Computed values

compound & space group & functional & real permittivity ε′ at 633 nm & ε″(633 nm) \\
\hline
Bi$_{3}$Ca$_{4}$Sr$_{2}$F$_{2}$ & I4/mmm & r2SCAN+rVV10 & 9.0 & 0.92 \\
RhRuTiMg & F$\bar{4}$3m & DFT-r2SCAN & 5.9 & 17 \\
CuPd$_{2}$Mn & Fm$\bar{3}$m & DFT-r2SCAN & -8.0 & 17 \\
AlCuNiZr & P6$_{3}$mc & DFT-r2SCAN & 13 & 17 \\
AlIrRhHf & I$\bar{4}$m2 & DFT-r2SCAN & 9.9 & 18 \\
GaPtSm & Pnma & DFT-r2SCAN & -3.8 & 13 \\
Pt7Ge & Fm-3m & DFT-r2SCAN & -8.5 & 24 \\
Sr3InAlSi2 & Imm2 & DFT-r2SCAN & 11 & 12 \\